Simulation summary

Crystal & Space group & System & Functional & Remark & Result \\
\hline
Ti$_{5}$Ni$_{3}$ & Im$\bar{3}$m, #229 & - & DFT-r2SCAN & - & polycrystalline longitudinal sound velocity 5.380 km s⁻¹; aggregate shear-wave velocity V$_{S}$ 1.847 km s⁻¹; θ$_{D}$ from elastic constants 259.4 K \\
NbTi$_{5}$O$_{12}$ & C2/m, #12 & neutral point defect $\mathrm{V_{Ti}}$ (site 3 of 3), 36-atom supercell & DFT-r2SCAN & - & average nearest-neighbor outward relaxation at the defect site 0.152 angstrom; largest displacement magnitude among host-lattice atoms 0.201 angstrom \\
ZrPtSi$_{2}$(001) surface & Cmcm, #63 & 5.9 Å thick film & DFT-r2SCAN & - & E$_{vac}$ − E$_{F}$ 4.3 eV \\
V$_{3}$Al & P4/mmm, #123 & point defect $\mathrm{Ti_{V}}$ (9-fold site), 1/24 substitution & r2SCAN+rVV10 & - & electronic DOS in a window of about ±0.4 eV centered on the Fermi energy 0.786 states/eV per atom \\
SrAu3Si2 & P-1 & - & BLYP & - & electronic DOS in a window of about ±0.4 eV centered on the Fermi energy 0.374 states/eV per atom \\
Sr$_{2}$Ti$_{2}$Bi$_{2}$OF$_{2}$(100) surface & I4/mmm, #139 & 8.1 Å thick film & DFT (LDA) & - & theoretical electronic band gap 0.0 eV \\
Rh$_{5}$NiAl$_{4}$ & P4/mmm, #123 & - & PBEsol+DMFT & - & maximum PM-phase persistent d-shell moment 0.694 μB; maximum equal-time d-shell moment 1.159 μB; quasiparticle mass enhancement 1.970 \\
TiVO3 & P21/m & (010) surface, 10.1 Å film & DFT-r2SCAN & doubtful & mean nearest-neighbour distance 1.910 angstrom; slab thickness between the outermost nuclei 9.455 angstrom; minimum interatomic distance 1.822 angstrom \\
Pd$_{4}$Al & P2$_{1}$3, #198 & - & WC & - & electronic DOS in a window of about ±0.4 eV centered on the Fermi energy 0.683 states/eV per atom \\
RbNiInCl₆ (rubidium nickel indium chloride) & P312, trigonal & neutral interstitial rubidium, cell size N_atoms = 27 & DFT-PBEsol & - & theoretical max. energy gap near E$_{F}$ 1.223 eV; theoretical highest occupied to lowest unoccupied eigenvalue gap 0.000 eV \\
TaW2Mo & P4mm & (110) surface, 4.5 Å film & HSE12s & - & electronic DOS in a window of about ±0.2 eV centered on the Fermi energy 1.010 states/eV per atom \\
AuAg$_{4}$In & P3m1, #156 & - & SOGGA & - & electronic DOS in a window of about ±0.2 eV centered on the Fermi energy 0.275 states/eV per atom \\
Cs$_{2}$MoOCl$_{5}$ & I4mm, #107 & - & DFT-PBEsol & - & θ$_{D}$ from elastic constants 140.0 K \\
YB6 & Pm-3m & Dy substituting for Y, 1 in 8 & HISS & - & electronic DOS in a window of about ±0.4 eV centered on the Fermi energy 0.107 states/eV per atom; electron spin polarization in an energy window around E$_{F}$ -4.91 %; net magnetic moment of the simulation cell (spin only) 4.08 μB; maximum site-projected spin moment 4.094 μB \\
Mg$_{2}$Sc$_{3}$Pd$_{4}$(0001) surface & P$\bar{3}$m1, #164 & 8.7 Å thick film & r2SCAN+SOC & - & electronic DOS in a window of about ±0.2 eV centered on the Fermi energy 0.649 states/eV per atom \\
V & - & (111) film, approximately 8 Å thick, with Ta on the outermost V sites & HISS & - & theoretical electronic band gap 0.0 eV \\
alpha-Mg$_{2}$C$_{3}$ & - & point defect $\mathrm{Sr_{Mg}}$, 1/16 substitution & DFT-r2SCAN & - & length of lattice vector a 5.304 angstrom; lattice parameter b 6.443 angstrom; c-axis lattice parameter 3.786 angstrom; average distance from the impurity site to the 5 nearest atoms 2.612 angstrom; ΔV/V (per-atom volumes) 3.285 % \\
Pb$_{2}$CGe(11$\bar{2}$0) surface & R3m, #160 & 4.0 Å thick film & DFT-r2SCAN & - & E$_{vac}$ − E$_{VBM}$ 4.6 eV \\
Ca$_{2}$Cu$_{3}$AlGe$_{4}$ & P$\bar{4}$m2, #115 & neutral point defect $\mathrm{V_{Ca}}$, 30-atom supercell & AM05 & - & electronic DOS in a window of about ±0.4 eV centered on the Fermi energy 0.312 states/eV per atom \\
Sc$_{3}$InAl$_{2}$N$_{6}$ & Pm, #6 & point defect $\mathrm{Ti_{Sc}}$ (site 2 of 3), 1/6 substitution & r2SCAN+D3(BJ)-ATM & - & substitution energy 1.2 eV \\
Pb$_{2}$SnSeTe$_{2}$ & P3m1, #156 & - & SCAN & doubtful & directional harmonic mean hole mass ⟨1/m$_{h}$*⟩⁻¹ 0.087 m₀ \\
LaScPt2Ge2 & P-3m1 & (11-20) surface, 8.7 Å film & DFT-r2SCAN & - & electronic DOS in a window of about ±0.2 eV centered on the Fermi energy 0.480 states/eV per atom \\
ZrWMoN$_{2}$ & Cc, #9 & - & DFT-r2SCAN & - & theoretical electronic band gap 0.0 eV \\
VTe$_{5}$ & Cmcm, #63 & sheet, layer count 1 & HSE06+D3(BJ) & - & theoretical electronic band gap 0.0 eV \\
Mg$_{2}$Zn$_{3}$S$_{3}$Te$_{2}$(11$\bar{2}$0) surface & R3m, #160 & 6.1 Å thick film & DFT-PBEsol & - & theoretical electronic band gap 2.3 eV \\
Y$_{6}$ScGaN$_{8}$ & P2/m, #10 & neutral point defect $\mathrm{V_{N}}$ (site 1 of 4), 32-atom supercell, referenced to the pure elements & r2SCAN+SOC & - & defect formation enthalpy ΔH$_{f}$ 3.1 eV \\
Y$_{6}$PtIn$_{2}$ & P$\bar{6}$2m, #189 & point defect $\mathrm{Zr_{Y}}$ (14-fold site), 1/18 substitution & DFT-PBEsol & - & electronic DOS in a window of about ±0.4 eV centered on the Fermi energy 1.320 states/eV per atom \\
Cr$_{2}$AlB$_{2}$ MAB phase(100) surface & - & 5.8 Å thick film & DFT-PBEsol & - & E$_{vac}$ − E$_{F}$ 4.3 eV \\
La$_{5}$Rh$_{2}$Ge & Fmmm, #69 & - & DFT-r2SCAN & - & electronic DOS in a window of about ±0.4 eV centered on the Fermi energy 0.850 states/eV per atom \\
Mg$_{3}$Pd$_{2}$Ag$_{3}$ & P$\bar{6}$2m, #189 & point defect $\mathrm{Al_{Mg}}$, 1/9 substitution & r2SCAN+rVV10 & - & electronic DOS in a window of about ±0.4 eV centered on the Fermi energy 0.313 states/eV per atom \\
Sc$_{2}$V$_{3}$O$_{8}$(100) surface & C2/m, #12 & 9.9 Å thick film & DFT-PBEsol & - & magnetization M 0.4 μB/atom \\
LaCoBN & P4/nmm & - & TASK & - & electronic DOS in a window of about ±0.2 eV centered on the Fermi energy 0.199 states/eV per atom \\